At the DFT (PBEsol) level, the (11-20) surface of CuNiCo2 [P3m1] (d_slab = 6.2 Å) shows a work function of 4.6 eV. According to DFT-LDA, the (10-10) surface of PtTi6Ge2 [P-62m] (d_slab = 18.6 Å) has a work function of 3.7 eV. According to HSE06 hybrid DFT, the (10-11) surface of Al6Cu7 [R-3m] (d_slab = 4.1 Å) has a work function of 4.3 eV. At the HSE06 hybrid DFT level, the (11-20) surface of InAu3Sc4 [R-3m] (d_slab = 9.6 Å) shows a work function of 3.8 eV.